Computed values

According to DD-r2SCAN, V migration by the interstitial mechanism in monoclinic ZrO2 [P21/c] (path: the lowest for long-range travel along one line, charge +2) (remark: a rival form or path lies close; not checked against measurements) has a pressure derivative of the migration barrier, dE_m/dP of 10.7 Å³.
According to r2SCAN, diffusion of Zr-site Ag via Zr vacancies in B1 NZr (path: the lowest for long-range travel) (remark: a rival form or path lies close; not checked against measurements) has a pressure derivative of the migration barrier, dE_m/dP of 6.8 Å³, a dE_m/dε for in-plane biaxial strain, (001) plane (ε > 0 in tension, min. over orientations) of -191 meV/%, a dE_m/dε for in-plane biaxial strain, (001) plane (ε > 0 in tension, max. over orientations) of -164 meV/%, a lowest (signed) strain coefficient of the migration energy among orientations, under uniaxial tension along [100] of -82 meV/% and a largest (most positive) strain coefficient of the migration energy among orientations, under uniaxial tension along [100] of -59 meV/%.